DFT results

| compound | symmetry | system | functional | remark | result |
|---|---|---|---|---|---|
| orthorhombic Fe2TlTe3 | Cmcm, #63 | moments alternating up-down-up-down | AM05 | - | density of states within about 0.4 eV of the Fermi energy 0.675 states/eV per atom; maximum local spin moment 2.052 μB; total energy with respect to the ferromagnetically initialised state -32.69 meV per Fe atom |
| orthorhombic TiNi2Si6 | Immm, #71 | under biaxial strain of +1% in the (010) plane | DFT-PBEsol | - | computed band gap 0.00 eV |
| 27H-SiC | P3m1 | +1% biaxial strain in the (0001) plane, other dimensions held | r²SCAN+D3(BJ)-ATM | - | total energy per atom referenced to zero strain 4.020 meV/atom; average in-plane stress (σxx + σyy)/2 (tensile > 0) 6.144 GPa |
| orthorhombic PbCO3 | Pmmn, #59 | - | TASK | doubtful | directionally averaged hole effective mass (harmonic mean) 2.817 m_0 |